{"formula": "reaction Rh(C2H4)2(acac)* → Rh(CH3C(O)CHC(CH2)O)(C2H4)2* + H* on Rh(211) precovered with 5.6 CH3 per nm²", "case": "1.78 nm² cell, acac: acetylacetonate", "xc": "rev-vdW-DF2", "remark": "this method missed its lab check on clean surfaces' barriers; it binds differently on the clean surface", "energy of the transition state less that on the clean surface, both relative to the gas [eV]": 2.12}
{"formula": "reaction MoCp(CO)2(NO)* → MoCp(CO)2* + NO* on Mo(321) precovered with 10.8 NH per nm²", "case": "1.67 nm² cell", "xc": "rev-vdW-DF2", "remark": "this method missed its lab check on clean surfaces' barriers; the barrier may be far too high, as the path may not begin at the reactant's lowest pose; only an estimate, as no saddle converged; it binds differently on the clean surface; the clean surface's value is doubtful", "energy of the transition state less that on the clean surface, both relative to the gas [eV]": 4.85}
{"formula": "SiH2N(CH3)2–H bond-breaking step SiH3N(CH3)2* → SiH2N(CH3)2* + H* on Si-terminated t-WSi2(112) with 4.8 CH3 nm⁻² preadsorbed", "case": "1.24 nm² cell", "xc": "r2SCAN+rVV10//rev-vdW-DF2", "remark": "the same calculation in rev-vdW-DF2 missed its lab check on clean surfaces' barriers; the surface itself rearranges; it binds differently on the clean surface", "energy of the transition state less that on the clean surface, both relative to the gas [eV]": 2.04}
{"formula": "reaction Al(CH3CH(CH2)CH3)3* → Al(CH3CH(CH2)CH3)2* + CH3CH(CH2)CH3* on Al-terminated RuAl(100) precovered with 1.9 Me-amd per nm²", "case": "1.61 nm² cell, Me-amd: N,N'-dimethylacetamidinate", "xc": "r2SCAN+rVV10//rev-vdW-DF2", "remark": "the same calculation in rev-vdW-DF2 missed its lab check on clean surfaces' barriers; the barrier may be far too high, as the path may not begin at the reactant's lowest pose; the saddle has no imaginary mode on a rigid slab; the clean surface was searched harder than the layer", "energy of the transition state less that on the clean surface, both relative to the gas [eV]": 0.05}
{"formula": "reaction SiH3CH3* → CH3* + SiH3* on Ni-terminated δ-Ni2Si(100) (axes b < a < c) precovered with 7.6 CH3 per nm²", "case": "1.05 nm² cell", "xc": "r2SCAN+rVV10//rev-vdW-DF2", "remark": "the same calculation in rev-vdW-DF2 missed its lab check on clean surfaces' barriers; the layer rearranges into a higher form than its reference, and a lower one may exist; the search may have missed a lower arrangement of the layer; only an estimate, as no saddle converged; it binds differently on the clean surface; the clean surface's value is doubtful", "energy of the transition state less that on the clean surface, both relative to the gas [eV]": 3.18}
{"formula": "conversion of Ru(acac)2(CO)2* to co-adsorbed Ru(acac)(CO)2* and acac* on Ru(0001) covered beforehand with 15.7 Zn per nm²", "case": "1.59 nm² cell, acac: acetylacetonate", "xc": "optB88-vdW//rev-vdW-DF2", "remark": "the same calculation in rev-vdW-DF2 missed its lab check on clean surfaces' barriers; DFT didn't follow the whole path; it binds differently on the clean surface; the clean surface's value is doubtful", "energy of the transition state less that on the clean surface, both relative to the gas [eV]": 2.41}
{"formula": "the reaction SiHCl3* → SiHCl2* + Cl* on Si-terminated C54-TiSi2(111) precovered with 5.9 I per nm²", "case": "1.36 nm² cell", "xc": "r2SCAN+rVV10//rev-vdW-DF2", "remark": "the same calculation in rev-vdW-DF2 missed its lab check on clean surfaces' barriers; the layer has a lower arrangement that the search missed; the surface itself rearranges; only an estimate, as no saddle converged; it binds differently on the clean surface", "energy of the transition state less that on the clean surface, both relative to the gas [eV]": 1.18}
{"formula": "decomposition of SiH2I2* to SiH2I* + I* on Ru/Si-terminated RuSi(110) in the CsCl structure type, preloaded with 12.3 O/nm²", "case": "0.97 nm² cell", "xc": "rev-vdW-DF2", "remark": "this method missed its lab check on clean surfaces' barriers; the layer has a lower arrangement that the search missed; the surface itself rearranges; counts from the reactant's rearranged layer; the search may have missed a lower arrangement of the layer; may include a further rebuilding of the surface; it binds differently on the clean surface; the clean surface's value is doubtful", "energy of the transition state less that on the clean surface, both relative to the gas [eV]": 2.62}
{"formula": "bond cleavage in H2O* yielding OH* and H* on the (211) facet of Ir after preadsorption of 1.6 C5H4Et per nm²", "case": "1.82 nm² cell", "xc": "RPBE//rev-vdW-DF2", "remark": "the clean surface's cell may differ in width", "energy of the transition state less that on the clean surface, both relative to the gas [eV]": -0.02}
{"formula": "the reaction SiHCl3* → SiHCl2* + Cl* on Si-terminated PtSi(011) (axes b < a < c) precovered with 15.8 Si per nm²", "case": "1.58 nm² cell", "xc": "r2SCAN+rVV10//rev-vdW-DF2", "remark": "the same calculation in rev-vdW-DF2 missed its lab check on clean surfaces' barriers; the search may have missed a lower arrangement of the layer; the saddle is mainly another motion than the bond's breaking; the clean surface's value is doubtful; it binds differently on the clean surface", "energy of the transition state less that on the clean surface, both relative to the gas [eV]": 0.09}
{"formula": "reaction Ni(CH2CHCH2)(Cp)* → Ni(CH2CHCH2)* + (Cp)* on Ni/Si-terminated NiSi(111) precovered with 7.8 Ni per nm²", "case": "1.16 nm² cell", "xc": "rev-vdW-DF2", "remark": "this method missed its lab check on clean surfaces' barriers; the clean surface was searched harder than the layer; only an estimate, as no saddle converged; it binds differently on the clean surface; the clean surface's value is doubtful", "energy of the transition state less that on the clean surface, both relative to the gas [eV]": -2.06}
{"formula": "TiCl4* → TiCl3* + Cl* on H-precovered, Al-terminated Al3Ti(110) (17.1 H/nm²)", "case": "1.4 nm² cell", "xc": "RPBE//rev-vdW-DF2", "remark": "the search may have missed a lower arrangement of the layer; it binds differently on the clean surface", "energy of the transition state less that on the clean surface, both relative to the gas [eV]": 0.79}
{"formula": "the reaction SiH2Cl2* → SiHCl2* + H* on Si-terminated TaSi2(10-12) precovered with 17.7 Ta per nm²", "case": "1.53 nm² cell", "xc": "rev-vdW-DF2", "remark": "this method missed its lab check on clean surfaces' barriers; the layer has a lower arrangement that the search missed; the barrier may be far too high, as the path may not begin at the reactant's lowest pose; the saddle is mainly another motion than the bond's breaking; the clean surface's value is doubtful; further bonds break past the saddle; it binds differently on the clean surface", "energy of the transition state less that on the clean surface, both relative to the gas [eV]": -0.02}
{"formula": "Al(CH3)2Cl* → Al(CH3)2* + Cl* on I-precovered, Al-terminated Al3Ta(110) (5.7 I/nm²)", "case": "1.4 nm² cell", "xc": "RPBE//rev-vdW-DF2", "remark": "the layer rearranges into a higher form than its reference, and a lower one may exist; the clean surface was searched harder than the layer; it binds differently on the clean surface; the clean surface's value is doubtful", "energy of the transition state less that on the clean surface, both relative to the gas [eV]": 0.77}
{"formula": "reaction Rh(CH2CHCH)* → Rh* + CH2CHCH* on Al/Rh-terminated RhAl(110) precovered with 11.9 Al per nm²", "case": "1.01 nm² cell", "xc": "optB88-vdW//rev-vdW-DF2", "remark": "the same calculation in rev-vdW-DF2 missed its lab check on clean surfaces' barriers; the saddle has no imaginary mode on a rigid slab; the surface itself rearranges; it binds differently on the clean surface", "energy of the transition state less that on the clean surface, both relative to the gas [eV]": -3.00}
{"formula": "dissociation of adsorbed MoOCl4 into adsorbed MoCl4 and O on H-covered, Si-terminated tetragonal MoSi2(112) (7.3 H nm⁻²)", "case": "1.24 nm² cell", "xc": "RPBE//rev-vdW-DF2", "remark": "the barrier may be too high, as the path starts above the reactants' lowest state; the surface itself rearranges; the layer rearranges into a higher form than its reference, and a lower one may exist; the clean surface's value is doubtful", "energy of the transition state less that on the clean surface, both relative to the gas [eV]": 1.80}
{"formula": "surface reaction Si3H8* → SiH3SiH2SiH2* + H* on silicon-terminated CoSi2(111) precovered with 1.8 PF3/nm²", "case": "1.12 nm² cell", "xc": "RPBE//rev-vdW-DF2", "remark": "the clean surface's value is doubtful; it binds differently on the clean surface", "energy of the transition state less that on the clean surface, both relative to the gas [eV]": 0.35}
{"formula": "reaction Al(N(CH3)2)3* → Al(N(CH3)2)2* + N(CH3)2* on Al-terminated θ-CuAl2(001) precovered with 8.2 Cl per nm²", "case": "1.83 nm² cell", "xc": "optB88-vdW//rev-vdW-DF2", "remark": "the same calculation in rev-vdW-DF2 missed its lab check on clean surfaces' barriers; the surface itself rearranges; the layer rearranges into a higher form than its reference, and a lower one may exist; getting through the layer probably has a higher barrier; only an estimate, as no saddle converged; it binds differently on the clean surface", "energy of the transition state less that on the clean surface, both relative to the gas [eV]": 2.19}
{"formula": "SiH2I2* → SiHI2* + H* step on a RhSi(011) surface (MnP type, b < a < c) terminated by Si and precovered with 12.6 Si atoms per nm²", "case": "1.58 nm² cell", "xc": "r2SCAN+rVV10//rev-vdW-DF2", "remark": "the same calculation in rev-vdW-DF2 missed its lab check on clean surfaces' barriers; the search may have missed a lower arrangement of the layer; it binds differently on the clean surface; the clean surface's value is doubtful", "energy of the transition state less that on the clean surface, both relative to the gas [eV]": 0.44}
{"formula": "Si3H8_ad → SiH3SiH2_ad + SiH3_ad on Cl-precovered Mo3Si(110) (Si-term., 8.9 Cl_ad/nm²)", "case": "1.35 nm² cell", "xc": "RPBE//rev-vdW-DF2", "remark": "the layer rearranges into a higher form than its reference, and a lower one may exist; DFT didn't follow the whole path; it binds differently on the clean surface", "energy of the transition state less that on the clean surface, both relative to the gas [eV]": 4.70}